First-principles data

DFT-LDA gives a 2D slab of Mn₂SnS₆ (C2/m) (1 ML) (remark: doubtful: it includes the strain energy of another functional's geometry) a formation energy per atom of -0.6 eV/atom.

r2SCAN-L predicts that Pb₄CdTe₅ (C2/m) (remark: doubtful: it includes the strain energy of another functional's geometry) has a formation energy per atom of -0.5 eV/atom.

GGA-PBEsol predicts that Ru2BC3 (Fmm2) has a formation energy per atom of 0.4 eV/atom.

HSE gives Ca₃Ag₆Sn₅Si (Fmm2) a formation energy per atom of -0.3 eV/atom.

GGA-PBEsol gives TiRu₂Pt₂Al₃ (P4mm) a formation energy per atom of -0.9 eV/atom.

optB88-vdW gives MgHf₂O₅ (Cmcm) (remark: doubtful: it includes the strain energy of another functional's geometry) a formation energy per atom of -3.6 eV/atom.

r2SCAN-L predicts that TiVMo₂Pd₂ (Imma) has a formation energy per atom of -0.3 eV/atom.

GAM gives NiZrGeAs (P4/nmm) (remark: doubtful: it includes the strain energy of another functional's geometry) a formation energy per atom of -0.5 eV/atom.

r2SCAN-L gives Ca₃Mg₄ (I4/mmm) (remark: doubtful: it includes the strain energy of another functional's geometry) a formation energy per atom of 0.0 eV/atom.

PBEsol+D3(BJ) gives Al₈P₅BiAs₂ (Pm) (remark: doubtful: it includes the strain energy of another functional's geometry) a formation energy per atom of -0.3 eV/atom.

GGA-PBEsol gives Cd₄HgS₂Se₃ (Cm) a formation energy per atom of -0.5 eV/atom.

GGA-PBEsol gives Li₂PbGeCl₆ (R3) a formation energy per atom of -1.3 eV/atom.